aqueous conversion of [Ag(H2O)5]⁺ (trigonal bipyramidal, singlet) to [Ag(H2O)3]⁺ (trigonal planar, singlet), balanced by liquid water
functional: PBE0-D3(BJ)/SMD//B3LYP-D4 with no outer waters
remark: not checked against measurements; a structure keeps a stray imaginary mode
standard Gibbs energy change at 25 °C: -7.2 kJ mol⁻¹

the gas-phase dissociation C2HCl3⁻ → CHClCCl⁻ (as loosely held pieces) + Cl, parent molecule: trichloroethylene
functional: ωB97M-V//ωB97X-D3(BJ)
remark: not checked against measurements
dissociation energy at 0 K: 1.32 eV

hydrogen-free a-SiOC containing 9 at.% carbon (Si42C10O64 cell), one NH3 molecule
functional: transition-state theory on rev-vdW-DF2 on r²SCAN+rVV10 geometries
remark: not checked against measurements; the glass is a bond-switching model; for the intact gas, which may also react with the glass; uncertain by an order of magnitude or more; a real film may be far more permeable; in some cells a lower path may be missing
log10 permeability in mol/(m s Pa) at 200 °C (dilute-gas limit, median of 5 cells): -20.7
log10 permeability in mol/(m s Pa) at 400 °C (dilute-gas limit, median of 5 cells): -19.0
log10 permeability in mol/(m s Pa) at 900 °C (dilute-gas limit, median of 5 cells): -17.1

gas-phase ion-pair process e⁻ + AlCl2(OH) → AlCl2⁺ + OH⁻ + e⁻
functional: ωB97M-V//ωB97X-D3(BJ)
remark: not checked against measurements
thermochemical threshold at 0 K: 11.48 eV

SiO2 in P3_121, trigonal, α-quartz structure, in tension along [0001], other stresses relaxed
functional: r²SCAN
remark: past the first instability in r2SCAN
σ_true (tension, ε = 47.5%): 82.6 GPa

a-InGaZnO4, O atom (bonded to 1 In, 1 Ga and 1 Zn; 3.83 Å from the defect) at interstitial H (charge -1; as H on metal; nearest metals Ga at 1.6 Å, Zn at 1.8 Å, Zn at 2.9 Å, Ga at 3.1 Å and Zn at 3.5 Å)
functional: LAK on r²SCAN geometries
remark: such values missed their lab check; a learned potential made the glass; usually not the lowest form at this charge; includes a lasting rearrangement of the glass
¹⁷O quadrupole coupling C_Q (eQV_zz/h): 4.54 MHz

clean Si(001)-2x1, reaction GeH4(g) → GeH3* + H* (dissociative adsorption) at facing atoms of two dimer rows (bare Si and bare Si), 2.36 nm² cell
functional: RPBE//r²SCAN+rVV10
remark: not checked against measurements
E_ads of the unreacted molecule (negative = bound): 0.12 eV

amorphous HfO2 with 6.7×10¹⁴ OH/cm², MoF6 adsorbed, 1.19 nm² cell, gas at 10 Pa
functional: transition-state theory on rev-vdW-DF2//r²SCAN+rVV10
remark: not checked against measurements; includes a rearrangement of the surface; one patch of a glass that a learned potential made
log10 θeq of the intact molecule at 250 °C, neglecting reactions: 0.0

CH3CHCHC(CH3)O* → CH3CCHC(CH3)O* + H* on Al/Sc-terminated Al3Sc(111)
functional: RPBE//rev-vdW-DF2
forward barrier Ea,fwd, referenced to the adsorbed reactant: 0.98 eV
TS energy vs. gas-phase reactant: 0.20 eV

sublimation Al2(C6H14NO)2(Me)4(s) → Al2(C6H14NO)2(Me)4(g) (C6H14NO has SMILES CNCC(C)(C)C[O-]), molecular crystal, space group P21/c, 2 formula units per primitive cell
functional: r²SCAN+rVV10//rev-vdW-DF2
remark: the same calculation in rev-vdW-DF2 missed its lab check on differences between like compounds
static-lattice sublimation energy: 154.0 kJ mol⁻¹
sublimation enthalpy at 298 K from the static energy with a −2RT correction: 149.1 kJ mol⁻¹

gas-phase reaction PbCl3 → PbCl2 + Cl
functional: CCSD(T)//PBE0-D3(BJ)
BDE at 298 K: 90.3 kJ mol⁻¹

bare Mo(110) surface, reaction MoOF4 → MoF4* + O* at a full inhibitor layer of aniline (bound by aniline → C6H6N* + ½ H2; 2.6 per nm²), 1.54 nm² cell
functional: rev-vdW-DF2//r²SCAN+rVV10
remark: not checked against measurements
reaction energy from the separated reactants to the adsorbed products: -0.91 eV

amorphous In-Ga oxide (In:Ga = 3:1), In atom (bonded to 5 O; 3.77 Å from the defect) at an O vacancy holding one H (charge -1; as H on metal; the missing O was bonded to 3 In and 1 Ga; nearest metals Ga at 1.6 Å, In at 2.3 Å, In at 2.6 Å, In at 3.0 Å and In at 3.6 Å)
functional: LAK on r²SCAN geometries
remark: such values missed their lab check, which had only other elements; a learned potential made the glass; it may ionize in a larger cell; metals trap two of the electrons, and in HSE06 such forms are almost never as stable as charge +1
indium-115 quadrupolar coupling C_Q: 239 MHz

zinc-blende GaAs in F-43m, Sn on As's site, charge -1, no free-carrier scattering, 1e20 defects/cm³
functional: PBEsol (partly with r²SCAN force constants) + T-matrix and Boltzmann transport
remark: the same calculation in r2SCAN missed its lab check on dopants that give free carriers
mode-averaged phonon scattering rate at 0.5 THz due solely to defect-induced mass disorder: 0.0055 ns⁻¹
mode-averaged phonon scattering rate at 1 THz due solely to defect-induced mass disorder: 0.12 ns⁻¹
mode-averaged phonon scattering rate at 1.5 THz due solely to defect-induced mass disorder: 1.5 ns⁻¹
mode-averaged phonon scattering rate at 2 THz due solely to defect-induced mass disorder: 8.5 ns⁻¹
mode-averaged phonon scattering rate at 3 THz due solely to defect-induced mass disorder: 4.9 ns⁻¹
mode-averaged phonon scattering rate at 4 THz due solely to defect-induced mass disorder: 3.4 ns⁻¹

gaseous RuF4, name: ruthenium tetrafluoride
functional: ωB97X-D3(BJ)
Hirshfeld charge on Ru: 0.99 e
Hirshfeld net atomic charge on each fluorine: -0.25 e
unpaired spin population on ruthenium from Hirshfeld analysis: 3.10
Hirshfeld spin density on each fluorine atom: 0.23

amorphous 5:1:3 indium-gallium-zinc oxide, In atom (bonded to 5 O; to 6 O without the defect; 2.96 Å from the defect) at an O vacancy holding two H (charge 0; as two H on metals; the missing O was bonded to 3 In and 1 Zn; nearest metals In at 2.0 Å, In at 2.5 Å, Zn at 2.5 Å, In at 2.7 Å and In at 2.8 Å)
functional: r²SCAN
remark: not checked against measurements; a learned potential made the glass; includes a lasting rearrangement of the glass; with the core hole its sign may differ
initial-state chemical shift of the In 1s binding energy from its mean in the defect-free film: 0.06 eV
change in the atom's initial-state In 1s binding energy on introducing the defect: 0.41 eV

amorphous 3:1:2 indium-gallium-zinc oxide, In atom (neighbours O at 2.05, 2.06, 2.14, 2.14 and 2.20 Å; nearest metal In at 3.23 Å; 2.59 Å from the defect) at an O vacancy (charge +2; the missing O was bonded to 3 In; nearest metals In at 2.1 Å, In at 2.2 Å, In at 2.6 Å, In at 2.7 Å and Zn at 3.6 Å)
functional: r²SCAN
remark: such values missed their lab check, which had only other elements; a learned potential made the glass
indium-115 quadrupolar coupling C_Q: 251 MHz
quadrupolar asymmetry: 0.16

amorphous ternary oxide containing indium and zinc in a mole ratio of 1 to 3, O atom (bonded to 3 In and 1 Zn; 3.69 Å from the defect) at interstitial H (charge +1; as a hydroxyl; nearest metals Zn at 2.3 Å, Zn at 2.4 Å, Zn at 2.4 Å, Zn at 2.6 Å and Zn at 2.6 Å)
functional: r²SCAN
remark: not checked against measurements; a learned potential made the glass; without the cell's charged background, about 0.2 eV higher per unit of positive charge; with the core hole its sign may differ
initial-state chemical shift of the O 1s binding energy from its mean in the defect-free film: 0.09 eV
change in the atom's initial-state O 1s binding energy on introducing the defect: 0.12 eV

bare Ru(0001) surface, reaction HfCp2Cl2 → C10H9Cl2Hf* + H* (by C-H scission; HfCp2Cl2 = dichlorobis(cyclopentadienyl)hafnium) at a full inhibitor layer of acetic acid (bound by AcOH → C2H3O2* + ½ H2; 7.6 per nm²), less one molecule per cell,, 1.57 nm² cell, gas at 10 Pa
functional: transition-state theory on rev-vdW-DF2//r²SCAN+rVV10
remark: not checked against measurements; with estimated vibrations
log10 of the surface reaction rate constant relative to the adsorbed state, k in s⁻¹, T = 250 °C: -11.5

a-Ga2O3, O atom (bonded to 3 Ga; 3.35 Å from the defect) at interstitial H (charge +1; as a hydroxyl; nearest metals Ga at 2.3 Å, Ga at 2.4 Å, Ga at 2.5 Å, Ga at 2.7 Å and Ga at 3.1 Å)
functional: HSE06 on r²SCAN geometries
remark: such values missed their lab check; a learned potential made the glass
¹⁷O quadrupole coupling C_Q (eQV_zz/h): 5.72 MHz

amorphous indium-gallium-zinc oxide with a cation ratio of In:Ga:Zn = 3:2:1
functional: TASK
remark: a learned potential made the glass; this method's gaps are too narrow, to judge by measurements; larger cells give narrower gaps
calculated band gap counting localised tail states as part of the bands: 2.27 eV

amorphous Si4O5N2, reaction Si-N + HF → Si-F + H-N of one molecule with one Si-N bond, at one 1.84 Å bond picked for a low product, with the attacked Si bonded to 3 O and 1 N, and the leaving N to 3 Si at angles of 110° and 142° to the bond
functional: PBE0-D3(BJ) on r²SCAN+rVV10 geometries
remark: a learned potential made the glass
calculated Eg (Γ point, unreacted cell without the molecule): 6.07 eV
calculated band gap Eg of the simulation cell (Γ point, pre-reactive complex): 6.21 eV
calculated zone-centre energy gap of the cell at the reaction's saddle point: 6.03 eV
calculated Eg (supercell, Γ, product state): 6.39 eV

Ge⁺ + CF3 + 2e⁻ product channel in the electron ionization of gas-phase Ge(CF3)
functional: B2GP-PLYP-D3(BJ)//ωB97X-D3(BJ)
remark: not checked against measurements
thermochemical threshold at 0 K: 10.25 eV

the aqueous cleavage of the Ge-Si bond of Ge(SiH3)(OH)2-SiH3 (a cluster model of SiGe) by H2F3⁻, 3 further explicit waters, etchant at 1 mol/L, direct path with no adduct
functional: PBE0-D3(BJ)/SMD//B3LYP-D4
remark: this method missed its lab check; ωB97M-V's barriers for Ge and SiGe are far above those from measured etch rates
effective activation Gibbs energy at 25 °C (maximum rise above the lowest preceding minimum, reactants included): 136.9 kJ mol⁻¹
decadic logarithm of the Eyring–Polanyi rate per bond in s⁻¹ at 25 °C with etchant at 1 mol dm⁻³: -11.2

polar orthorhombic HfO2 (space group Pca2_1) with 3.12% of the cations replaced by Gd and 3.12% by Ta, stress-free, one quasi-random Hf30GdTaO64 cell, uniform polarization reversal through the tetragonal structure
functional: r²SCAN+rVV10
remark: this method missed its lab check; real films switch at far lower fields
intrinsic Ec from the steepest slope of the path (forward): 17.7 MV/cm
backward-switching intrinsic Ec, from the steepest gradient of the energy–polarization path: 17.8 MV/cm

N vacancy near the pseudomorphic Al0.25Ga0.75N/GaN(0001) interface, 1.6 Å into the Al0.25Ga0.75N from interface 2, the N face, (000-1), of GaN against Al0.25Ga0.75N, at a site bonded to 1 Al + 3 Ga
functional: TASK
remark: one site in one model; the same calculation in HSE06 missed its lab check
+1/0 CTL relative to the GaN VBM: 2.72 eV
0/-1 CTL relative to the GaN VBM: 2.88 eV

bismuth interstitial in amorphous Al2O3, charge +1, mean over cells
functional: HSE06 on r²SCAN geometries
remark: not checked against measurements; a learned potential made the glass; a lower path may be missing
migration barrier over 10 Å from the lowest-energy site: 4.49 eV

H atom transfer from adsorbed CH2 to the Si-terminated CoSi2(111) surface, leaving CH*
functional: harmonic transition-state theory on rev-vdW-DF2
remark: this method missed its lab check on barriers
log10(kf/s⁻¹) at 200 °C: -3.5
log10(kf/s⁻¹) at 300 °C: -0.6
log10(kf/s⁻¹) at 400 °C: 1.4
log10 kb (s⁻¹ per site, unit coverages) at 300 °C: 5.5

SiO2 on Si(001) under 1.5% biaxial tension, O atom (bonded to 2 Si at 1.60 to 1.62 Å with an angle of 149°; 4.3 Å from the defect's centre; 4.2 Å into the amorphous SiO2 from the interface) at interstitial H (charge -1; 5.3 Å into the amorphous SiO2 from the interface) in a stack
functional: HSE06 ΔSCF
remark: atoms' shifts narrowly missed their lab check; one small model of the interface
O 1s chemical shift from the average binding energy in the bulk-like region of the amorphous SiO2 in the absence of the defect: -0.79 eV

solid Ga(C3H9As)Br3 (C3H9As has SMILES C[As](C)C), molecular crystal, space group P21/m, 2 formula units per primitive cell
functional: rev-vdW-DF2
mean bond length ⟨d(Ga–Br)⟩: 2.355 Å
mean bond length ⟨d(Ga–As)⟩: 2.470 Å
min. intermol. Br-H dist.: 2.76 Å
min. intermol. Br-C dist.: 3.78 Å
shortest intermolecular d(H···H): 2.74 Å
min. intermol. Br-Ga dist.: 4.30 Å

gas-phase oxygen transfer Ru(PhEt) + N2O → RuO(PhEt) + N2, PhEt: ethylbenzene
functional: ωB97M-V//ωB97X-D3(BJ) (ωB97X-V for some structures)
remark: this method missed its lab check on activation energies; a lower saddle may exist
enthalpy of the singlet transition state relative to the separated reactants at 298 K: -13.7 kJ mol⁻¹

magnesium oxide MgO, barium atom occupying a magnesium lattice site, neutral, 1e20 defects/cm³
functional: r²SCAN + T-matrix and Boltzmann transport
remark: this method missed its lab check
mode-averaged phonon scattering rate at 2 THz due solely to defect-induced mass disorder: 3.5 ns⁻¹
mode-averaged phonon scattering rate at 3 THz due solely to defect-induced mass disorder: 61 ns⁻¹
mode-averaged phonon scattering rate at 4 THz due solely to defect-induced mass disorder: 460 ns⁻¹
mode-averaged phonon scattering rate at 6 THz due solely to defect-induced mass disorder: 60 ns⁻¹
mode-averaged phonon scattering rate at 8 THz due solely to defect-induced mass disorder: 28 ns⁻¹
mode-averaged phonon scattering rate at 12 THz due solely to defect-induced mass disorder: 21 ns⁻¹